{"compound": "aminated m-HfO2(001) with 3.8 bridging NH2/nm² and 3.8 bridging OH/nm²", "system": "Hf atom (bonded to 4 Cl, and to O and N of the surface) of intact adsorbed HfCl4, surface concentration Γ = 0.95 nm⁻²", "method": "PBEsol ΔSCF on r2SCAN+rVV10 geometries", "remark": "its lab check passed, but had no case like this; the surface is metastable, as it has a lower form; its calibration, in a metal, may not carry over; less sure for a transition metal in a compound", "Hf 4f7/2 core ionization energy (relative to the vacuum level of the surface with no adsorbate, calibrated using one experimental peak) [eV]": 21.17}